Computed values

compound	symmetry	theory	result
RbCuBr3	I4/mcm	r2SCAN+rVV10	D_calc 4.62 g/cm^3; ΔE vs. competing phases -11 meV atom⁻¹; cohesive energy Ec 2.95 eV per atom; density of states at the Fermi level 0.16 per eV per atom
UGa2 intermetallic	P6/mmm, no. 191	DFT (r2SCAN)	energy released on reaction with ice 3.26 eV per molecule
sodium ferrate	Fd-3m, no. 227	DFT (r2SCAN)	magnetization M 0.00 μ_B/atom
cesium rhodium platinum arsenide CsRhPtAs2	I-4m2, no. 119	DFT (r2SCAN)	mean atomic volume 25.0 A^3/atom
nickel manganese fluoride NiMnF4	C2/c, no. 15	r2SCAN+U	computed band gap 3.14 eV
RuCl2F2	R-3, no. 148	DFT-PBE	formation energy -1.09 eV per atom
barium cobalt oxide BaCo2O4	Cmc21, no. 36	hybrid DFT (HSE06)	magnetization M 0.00 μ_B/atom
lead chromium oxide PbCrO3	R-3, no. 148	r2SCAN+rVV10	mean atomic volume 14.3 A^3/atom
titanium chromium arsenide TiCrAs	P4/nmm, no. 129	DFT (r2SCAN)	D_calc 6.47 g/cm^3; cohesive energy Ec 4.33 eV per atom; density of states at the Fermi level 0.597 per eV per atom
SbBr2F	I-4, no. 82	PBE+D3	formation energy -1.08 eV per atom
Li2LaCu4 intermetallic	I4/mmm, no. 139	DFT (r2SCAN)	magnetization M 0.00 μ_B/atom
nickel zirconium sulfide NiZr2S4	Cm, no. 8	r2SCAN+rVV10	magnetization M 0.00 μ_B/atom